First-principles data

F2KMg2NaO10Sn4 (space group C2/m, No. 12) by DFT-PBEsol → calculated band gap 1.95 eV
Ir4MgY (space group F-43m, No. 216) by rVV10 → density of states within about 0.2 eV of the Fermi level 0.961 states/eV per atom
Hg2SnTe4Zn (space group P3m1, No. 156) by r2SCAN0 → volume 35.3 Å³/atom
Al2As2BP (space group P3m1, No. 156), at 3 GPa by revM11 → calculated band gap 5.64 eV
elpasolite Cs2NaYBr6 (space group Fm-3m) by WC → calculated band gap 4.18 eV
TiAlO3 (space group R-3), -0.5% biaxial strain in the (0001) plane by MACE-MPA-0 (machine-learned potential) → lowest optical phonon at the zone centre (negative if imaginary) 184.8 cm⁻¹
Au3CuAg2 (space group C2/m), +3% uniaxial strain along [010] by DFT-PBEsol (remark: without LO-TO splitting) → top optical phonon 180 cm-1
AlF6Sc (space group Fm-3m, No. 225) by RPA@r2SCAN → energy of formation -4.01 eV/atom
B3InN4 (space group Pm, No. 6) by DFT-PBEsol → volume 8.7 Å³/atom
MnTi2V3 (space group R-3m, No. 166) by HISS → lowest optical phonon at the zone centre (negative if imaginary) 177.1 cm⁻¹
BNaO2 (space group Cmc2_1, No. 36) by DFT-HSE06 → lowest optical phonon at the zone centre (negative if imaginary) 63.75 cm⁻¹
ordered Cs0.5Na0.5Cl (space group P4/nmm, No. 129) by WC → hole mass (harmonic mean over directions) 1.758 m_e
Al2La2Se3Te (space group Pm, No. 6) by DFT-PBEsol → volume 24.7 Å³/atom
Cd2ZnSeSTe (space group C2) by WC → hole mass (harmonic mean over directions) 0.144 m_e
Ir3Si2 (space group P-3m1, No. 164) by DFT-r2SCAN → phonon-limited resistivity at 300 K 3.9 μΩ cm
Ag2HgSiTe4 (space group I-42m, No. 121) by DFT-PBEsol → energy of formation -0.06 eV/atom